{"formula": "Li2US3", "sg": "C2/m", "xc": "HSE12", "total magnetic moment per atom [μB/atom]": 0.33}
{"formula": "ScPtCo2", "sg": "P4/mmm", "case": "+−+− spin arrangement", "xc": "HSE06", "total magnetic moment per atom [μB/atom]": 0.00}
{"formula": "Mg2MnCl6", "sg": "C2/m", "case": "opposite spins on successive (001) layers", "xc": "rMS-RPBEl", "total magnetic moment per atom [μB/atom]": 0.00}
{"formula": "HfMn2Ni9", "sg": "P4/mmm", "xc": "r2SCAN+rVV10", "total magnetic moment per atom [μB/atom]": 0.93}
{"formula": "CaMgCo4", "sg": "F-43m", "xc": "r2SCAN+rVV10", "total magnetic moment per atom [μB/atom]": 0.98}
{"formula": "Ta2Mn4FeIr", "sg": "Pm", "xc": "r2SCAN", "remark": "not the ground state", "total magnetic moment per atom [μB/atom]": 1.70}
{"formula": "Co2NiGe3", "sg": "P4/mmm", "xc": "r2SCAN", "total magnetic moment per atom [μB/atom]": 0.29}
{"formula": "FeCuGa2", "sg": "P4/mmm", "xc": "BEEF-vdW", "total magnetic moment per atom [μB/atom]": 0.44}
{"formula": "WVSTe3", "sg": "P3m1", "xc": "rev-vdW-DF2", "total magnetic moment per atom [μB/atom]": 0.13}
{"formula": "VW2Se4Te2", "sg": "P3m1", "case": "on the lattice of TaW2Se4Te2", "xc": "rVV10", "total magnetic moment per atom [μB/atom]": 0.11}
{"formula": "Fe7Al", "sg": "Fm-3m", "case": "lattice fixed to that of Ni7Al", "xc": "OFR2", "total magnetic moment per atom [μB/atom]": 1.88}
{"formula": "Mg4VO5", "sg": "I4/m", "case": "spins 120° spiral", "xc": "AM05", "total magnetic moment per atom [μB/atom]": 0.00}